{"compound": "ε-TiO", "method": "HSE06", "computed energy gap [eV]": 0.00}
{"compound": "La2TbAg", "space_group": "P4/mmm, tetragonal", "method": "MACE-MPA-0 (machine-learned potential)", "remark": "without LO-TO splitting", "highest Γ-point phonon frequency [cm⁻¹]": 94}
{"compound": "NiPtBi3", "space_group": "P21/m", "system": "at 6 GPa", "method": "HISS+SOC", "density of electronic states g(E) within roughly 0.2 eV on either side of the Fermi level [states/eV per atom]": 0.398}
{"compound": "CoNiCu", "space_group": "I4mm, tetragonal", "method": "PBEsol+SOC", "density of electronic states g(E) within roughly 0.2 eV on either side of the Fermi level [states/eV per atom]": 0.943, "highest spin magnetic moment among all atomic sites [Bohr magnetons]": 1.645, "maximum absolute site-resolved orbital moment m_orb [Bohr magnetons]": 0.082}
{"compound": "NbTa4Mo", "space_group": "C2/m, monoclinic", "method": "MACE-MPA-0 (machine-learned potential)", "enthalpy of formation [eV/atom]": -0.06}
{"compound": "TlSe-type InGaTe2", "method": "r2SCAN", "length of lattice vector a [Å]": 8.536, "c-axis length [Å]": 6.785, "density [g/cm^3]": 5.908, "mean nearest-neighbour distance [Å]": 2.838, "minimum first-shell coordination distance d_min of Te [Å]": 2.653, "longest Te–X distance (X = first-shell neighbor) [Å]": 2.653}
{"compound": "In2TeSe", "space_group": "P-6m2, hexagonal", "method": "PBE0", "computed minimum direct energy gap [eV]": 1.334}
{"compound": "Au2ZnGeS2Se2", "space_group": "Fmm2, orthorhombic", "method": "PBEsol", "density of electronic states g(E) within roughly 0.2 eV on either side of the Fermi level [states/eV per atom]": 0.081}